First-principles data

ErO2H2Cl (No. 11)
functional: r2SCAN+rVV10
H rms displacement from equilibrium along a, ⟨u_a²⟩^(1/2), at 298 K: 0.166 Å
RMS atomic displacement (H, b axis, 298 K): 0.183 Å
rms vibrational amplitude of hydrogen in the c direction at 298 K: 0.125 Å
Cl rms displacement from equilibrium along a, ⟨u_a²⟩^(1/2), at 298 K: 0.114 Å
RMS atomic displacement (Cl, b axis, 298 K): 0.097 Å
rms vibrational amplitude of chlorine in the c direction at 298 K: 0.094 Å

PdMnGe (No. 189)
functional: r²SCAN
rms vibrational amplitude of manganese in the c direction at 298 K: 0.093 Å
rms displacement of Mn perpendicular to c at 298 K: 0.106 Å
rms vibrational amplitude of palladium in the c direction at 298 K: 0.147 Å
rms displacement of Pd perpendicular to c at 298 K: 0.088 Å
rms vibrational amplitude of germanium in the c direction at 298 K: 0.090 Å
rms displacement of Ge perpendicular to c at 298 K: 0.105 Å

MnYGe (No. 62)
functional: r²SCAN
Y rms displacement from equilibrium along a, ⟨u_a²⟩^(1/2), at 298 K: 0.075 Å
RMS atomic displacement (Y, b axis, 298 K): 0.077 Å
rms vibrational amplitude of yttrium in the c direction at 298 K: 0.076 Å
Mn rms displacement from equilibrium along a, ⟨u_a²⟩^(1/2), at 298 K: 0.087 Å
RMS atomic displacement (Mn, b axis, 298 K): 0.086 Å
rms vibrational amplitude of manganese in the c direction at 298 K: 0.086 Å

Zn2SrK2O4 (No. 12)
functional: r²SCAN
Zn rms displacement from equilibrium along a, ⟨u_a²⟩^(1/2), at 298 K: 0.111 Å
RMS atomic displacement (Zn, b axis, 298 K): 0.100 Å
rms vibrational amplitude of zinc in the c direction at 298 K: 0.102 Å
O rms displacement from equilibrium along a, ⟨u_a²⟩^(1/2), at 298 K: 0.104 Å
RMS atomic displacement (O, b axis, 298 K): 0.096 Å
rms vibrational amplitude of oxygen in the c direction at 298 K: 0.097 Å

Li2OHI (No. 62)
functional: r²SCAN
H rms displacement from equilibrium along a, ⟨u_a²⟩^(1/2), at 298 K: 0.258 Å
RMS atomic displacement (H, b axis, 298 K): 0.240 Å
rms vibrational amplitude of hydrogen in the c direction at 298 K: 0.181 Å
I rms displacement from equilibrium along a, ⟨u_a²⟩^(1/2), at 298 K: 0.181 Å
RMS atomic displacement (I, b axis, 298 K): 0.189 Å
rms vibrational amplitude of iodine in the c direction at 298 K: 0.164 Å

Rb3OI (P63/mmc)
functional: r2SCAN+rVV10
rms vibrational amplitude of rubidium in the c direction at 298 K: 0.191 Å
rms displacement of Rb perpendicular to c at 298 K: 0.186 Å
rms vibrational amplitude of oxygen in the c direction at 298 K: 0.130 Å
rms displacement of O perpendicular to c at 298 K: 0.140 Å
rms vibrational amplitude of iodine in the c direction at 298 K: 0.186 Å
rms displacement of I perpendicular to c at 298 K: 0.169 Å

GaK3Cs6Sb4 (No. 194)
functional: r2SCAN+rVV10
rms vibrational amplitude of cesium in the c direction at 298 K: 0.181 Å
rms displacement of Cs perpendicular to c at 298 K: 0.171 Å
rms vibrational amplitude of potassium in the c direction at 298 K: 0.164 Å
rms displacement of K perpendicular to c at 298 K: 0.174 Å
rms vibrational amplitude of gallium in the c direction at 298 K: 0.131 Å
rms displacement of Ga perpendicular to c at 298 K: 0.132 Å

Pd4TiZr2Sb4 (No. 121)
functional: r²SCAN
rms vibrational amplitude of zirconium in the c direction at 298 K: 0.071 Å
rms displacement of Zr perpendicular to c at 298 K: 0.071 Å
rms vibrational amplitude of titanium in the c direction at 298 K: 0.076 Å
rms displacement of Ti perpendicular to c at 298 K: 0.077 Å
rms vibrational amplitude of palladium in the c direction at 298 K: 0.079 Å
rms displacement of Pd perpendicular to c at 298 K: 0.078 Å